Q: What does PET-OMat-S (machine-learned potential) give for NbTaCr2N2 (No. 99)?
A: The bulk modulus is 295 GPa.

Q: What does PET-MAD-S 1.6 (machine-learned potential) give for Hf2SiN4 (No. 122)?
A: The bulk modulus is 195 GPa.

Q: What does MACE-MPA-0 (machine-learned potential) give for LuTiTeO6 (No. 149)?
A: The bulk modulus is 149 GPa.

Q: What does PET-OMat-S (machine-learned potential) give for RuFe3Si4 (No. 146)?
A: The bulk modulus is 209 GPa.